1. SrIr4P3 (space group P4/mmm): r²SCAN ε″ (interband, 3 eV) 13, ε″ (interband, 5 eV) 8.0
2. La2Ir7 (space group R-3m, no. 166): r²SCAN ε″ (interband, 0.5 eV) 125, ε″ (interband, 0.75 eV) 64, ε″ (interband, 1 eV) 49, ε″ (interband, 1.25 eV) 43, ε″ (interband, 1.5 eV) 43, ε″ (interband, 2 eV) 32
3. Nb12Pd3In (space group Pmmm, no. 47): r²SCAN ε″ (interband, 0.5 eV) 125, ε″ (interband, 0.75 eV) 92, ε″ (interband, 1 eV) 73, ε″ (interband, 1.25 eV) 56, ε″ (interband, 1.5 eV) 43, ε″ (interband, 2 eV) 31
4. Nb5Pd (space group Cmmm, no. 65): r²SCAN ε″ (interband, 0.5 eV) 98, ε″ (interband, 0.75 eV) 89, ε″ (interband, 1 eV) 75, ε″ (interband, 1.25 eV) 56, ε″ (interband, 1.5 eV) 46, ε″ (interband, 2 eV) 27